With GGA-PBEsol, we obtain for pseudomorphic Os on Rh(110) (remark: the same calculation in r2SCAN+rVV10 missed its lab check on wetting) an energy per atom to add monolayer 1 from the unstrained bulk metal (negative if it wets) of 0.78 eV, an energy per atom to add monolayer 2 from the unstrained bulk metal of -0.03 eV, an energy per atom to add monolayer 3 from the unstrained bulk metal of 0.24 eV, a change in surface energy from the first monolayer, against the bulk metal of 1.24 J/m², a binding energy per atom of the first monolayer against free atoms (positive if bound) of 8.68 eV and an energy per atom to bury the first monolayer under the substrate's top layer of -0.71 eV.
Calculations on a Si antisite on the C site in 4H-SiC (lowest-energy structure taken separately for each charge) with HSE (remark: not checked against measurements) yield a lowest principal value of the elastic dipole (positive if it expands the crystal) (charge 0) of 22.4 eV, a middle principal value of the elastic dipole (positive if it expands the crystal) (charge 0) of 22.4 eV and a highest principal value of the elastic dipole (positive if it expands the crystal) (charge 0) of 22.7 eV.
Calculations on gaseous PdCpF (name: (cyclopentadienyl)fluoropalladium) with ωB97M-V//ωB97X-D3(BJ) (remark: not checked against measurements) yield an anion vertical detachment energy of 2.66 eV.
With r²SCAN, we obtain for a free-standing 0.75 nm thick (111) film of Mo3Al (Pm-3n) (11 atomic layers, both faces Al-terminated) a relaxed interlayer spacing (layers 1 and 2 from the top) of 0.760 Å, a relaxed interlayer spacing (layers 2 and 3 from the top) of 0.507 Å and a relaxed interlayer spacing (layers 3 and 4 from the top) of 0.680 Å.